crystal & symmetry & theory & surface formation energy calculated within the random-phase approximation (RPA) [J/m^2] \\
\hline
Pd2Si & I4/mmm, tetragonal & RPA on RPBE's orbitals, for r²SCAN's lowest face & 1.29 \\
Sc3MgN & Pm-3m, cubic & RPA on RPBE's orbitals, for r²SCAN's lowest face & 1.32 \\
TiAuAl2 & P4/mmm, tetragonal & RPA on RPBE's orbitals, for r²SCAN+rVV10's lowest face & 1.75 \\
MgCdO2 & R-3m & RPA on RPBE's orbitals, for r²SCAN's lowest face & 0.86 \\
ThB6 & Pm-3m & RPA on RPBE's orbitals, for r²SCAN's lowest face & 1.46 \\
Zn2HfO4 & C2/m, monoclinic & RPA on RPBE's orbitals, for r²SCAN's lowest face & 0.57 \\
Sc2N & R-3m, rhombohedral & RPA on RPBE's orbitals, for r²SCAN's lowest face & 1.44 \\
rock-salt TiN & Fm-3m, cubic & RPA on RPBE's orbitals, for r²SCAN+rVV10's lowest face & 1.73 \\
cubic ZrN & - & RPA on RPBE's orbitals, for r²SCAN's lowest face & 1.87 \\
Nb2C & P-3m1, trigonal & RPA on RPBE's orbitals, for r²SCAN+rVV10's lowest face & 2.74 \\
Hf2Zr2O & P4/mmm, tetragonal & RPA on RPBE's orbitals, for r²SCAN+rVV10's lowest face & 1.80 \\
Sc3ZnO & Pm-3m, cubic & RPA on RPBE's orbitals, for r²SCAN's lowest face & 1.45 \\
alpha-AgAlO2 & - & RPA on RPBE's orbitals, for r²SCAN's lowest face & 0.98 \\
HfCu2 & I4/mmm, tetragonal & RPA on RPBE's orbitals, for r²SCAN's lowest face & 1.79 \\
ErSiH & Cmcm, orthorhombic & RPA on RPBE's orbitals, for r²SCAN's lowest face & 1.19 \\
D022 TiAl3 & - & RPA on RPBE's orbitals, for r²SCAN's lowest face & 1.66 \\